Calculated properties

According to ωB97M-V/SMD//B3LYP-D4, the intermediate in the aqueous cleavage of the Si-H bond of SiH2(CH3)-H (a cluster model of hydrogen-rich SiC or SiCO) by HF2⁻ (3 further explicit waters, etchant at 1 mol/L, associative path; at this point: adduct) has a Wiberg index of the scissile Si–H bond to the leaving group of 0.75, an IAO charge on the central Si atom of 0.90 e, an IAO partial charge of the leaving hydrogen atom of -0.31 e and a Wiberg bond index of the newly formed Si–F bond of 0.27.
According to ωB97M-V/SMD//B3LYP-D4, the first transition state in the aqueous cleavage of the Si-H bond of Si(SiH3)3-H (a cluster model of silicon) by HF2⁻ (no further explicit waters, etchant at 1 mol/L, associative path; at this point: Si-F forms) has a Wiberg index of the scissile Si–H bond to the leaving group of 0.87, an IAO charge on the central Si atom of 0.45 e, an IAO partial charge of the leaving hydrogen atom of -0.17 e and a Wiberg bond order of the Si–F bond being formed of 0.34.
At the ωB97M-V/SMD//B3LYP-D4 level, the second transition state in the aqueous oxidation of the Si-H bond of Si(OH)-H on an edge of a ten-atom cage cut from silicon and capped with H, as on a (100) face (a cluster model of silicon) by peracetic acid with HF (3 further explicit waters, etchant at 1 mol/L, its parts already together, multistep oxidation; at this point: H-O forms, Si-H breaks, O-O breaks and 4 H transfers) shows a Wiberg index of the scissile Si–H bond to the leaving group of 0.60, an IAO charge on the central Si atom of 0.82 e and an IAO partial charge of the leaving hydrogen atom of -0.15 e.
According to ωB97M-V/SMD//B3LYP-D4, the transition state in the aqueous oxidation of the Si-H bond of Si(SiH3)3-H (a cluster model of silicon) by H2O2 (6 further explicit waters, etchant at 1 mol/L, one-step oxidation; at this point: Si-O forms, H-O forms, Si-H breaks and O-O breaks) has a Wiberg index of the scissile Si–H bond to the leaving group of 0.69, an IAO charge on the central Si atom of 0.32 e, an IAO partial charge of the leaving hydrogen atom of -0.10 e and a Wiberg bond order of the Si–O bond being formed of 0.39.